DFT results

1. Rb₂Pt₂Cd (R3̄m): r2SCAN+rVV10 interband part of Im ε(ω) at a photon energy of 0.5 eV 14, interband part of Im ε(ω) at a photon energy of 0.75 eV 5.3, interband part of Im ε(ω) at a photon energy of 1 eV 4.9, interband part of Im ε(ω) at a photon energy of 1.25 eV 6.8, interband part of Im ε(ω) at a photon energy of 1.5 eV 7.0, interband part of Im ε(ω) at a photon energy of 2 eV 4.2
2. YPd₄P₂ (Pnma): DFT-r2SCAN closest Pd–P contact distance 2.28 Å, closest Y–P contact distance 3.01 Å
3. ScRhAgAu (Pmmm): DFT-r2SCAN (remark: metallic, and in good metals electrons carry most of the heat) electronic thermal conductivity from the Wiedemann–Franz law at 300 K 83 W/m-K, bulk modulus divided by modulus of rigidity 2.36, longitudinal sound velocity 4.55 km/s, transverse acoustic velocity 2.37 km/s, mean sound velocity vm 2.65 km/s, θD 310 K, minimum lattice thermal conductivity 0.80 W/m-K
4. Ca₄Mg₃Ag (P4/mmm): DFT-r2SCAN 4d-projected electron count per Ag site in the occupied bands 9.9, EF-referenced center of mass of the occupied Ag 4d partial DOS -4.80 eV
5. Cu3ZnMn4O12 (Im-3): r2SCAN+U shifted to the HSE06 gap direct-transition absorption coefficient α(589 nm) 1.5 per μm, η_max of an ideal 0.5 μm thick solar cell (direct transitions only) 12.4 %
6. PdPtBi₂ (P3̄m1): DFT-r2SCAN 6p-projected electron count per Bi site in the occupied bands 3.1, EF-referenced center of mass of the occupied Bi 6p partial DOS -3.52 eV
7. ErCd₃ (Cmcm): DFT-r2SCAN CIE L* 81, a* coordinate in CIELAB color space 0.00, CIE 1976 b* coordinate 4, chroma (C*ab) 4
8. TaNb₄C₄ (I4/m): DFT-r2SCAN Ta 5d contribution to N(EF) in states per eV per Ta atom 0.60, Nb 4d contribution to N(EF) in states per eV per Nb atom 0.46, C 2p contribution to N(EF) in states per eV per C atom 0.13
9. Gd(SH)₂Cl (P2₁/m): r2SCAN+rVV10 volume per atom 17 Å3/atom
10. Y₂ZnGa₉ (P4/mmm): DFT-r2SCAN mean atoms-in-molecules (AIM) charge on Y 1.51 e, mean atoms-in-molecules (AIM) charge on Zn 0.09 e, mean atoms-in-molecules (AIM) charge on Ga -0.35 e
11. CsClF₂ (Pnnm): r2SCAN with spin–orbit coupling valence-band spin splitting 0.00 meV, α (VB spin splitting) 0.00 eV Å, CB spin splitting 0.00 meV, spin-splitting coefficient α for conduction electrons 0.00 eV Å
12. Ti₂C (dititanium carbide) (Pnma): DFT-r2SCAN closest Ti–C contact distance 2.10 Å